Computed values

- ZrPtS2Se2 in P2/m: GGA-PBE calculated direct band gap 0.573 eV
- 2H-tungsten telluride: HSE06@PBE calculated direct band gap 1.364 eV
- ordered W$_{0.5}$Mo$_{0.5}$SeTe in #44, +1% uniaxial strain along [001]: PBE+D3(BJ) calculated direct band gap 0.911 eV
- CdH$_2$O$_2$, 2D slab: GGA-PBEsol calculated direct band gap 2.220 eV
- ordered Sn$_{0.25}$Si$_{0.75}$C in #8: GGA-PBE calculated direct band gap 2.328 eV
- 4H-silicon carbide: HSE06@PBE calculated direct band gap 4.413 eV [observed: SiC (cubic, F-43m): smallest direct gap 6.0 eV (300 K)]
- ScAl$_3$O$_6$ in #164, -3% biaxial strain in the (0001) plane: GW (G₀W₀@PBE) calculated direct band gap 7.031 eV
- Cd4SSeTe2 in Pm, at 2 GPa: GGA-PBE calculated direct band gap 0.153 eV
- ordered PbZr$_{0.5}$Hf$_{0.5}$O$_3$ in #8: revPBE calculated direct band gap 3.103 eV
- Ba$_3$Zr$_2$TiO$_9$ in #123: r²SCAN calculated direct band gap 2.438 eV
- BaLa$_2$TiO$_6$ in #155, at 8 GPa: LDA calculated direct band gap 2.101 eV
- AsSbSe$_2$Te, 2D slab: HSE calculated direct band gap 1.286 eV
- ordered Sn$_{0.5}$Si$_{0.5}$O$_2$ in #216: HSE06@PBE calculated direct band gap 4.939 eV
- ordered Ge$_{1.5}$Si$_{1.5}$N$_4$ in #6, +1% uniaxial strain along [001]: HSE06@PBE calculated direct band gap 4.693 eV
- GaBN$_2$ in #115: GW (G₀W₀@PBEsol) calculated direct band gap 4.873 eV
- Ge6SSe2Te3 in C2/m: rSCAN calculated direct band gap 0.175 eV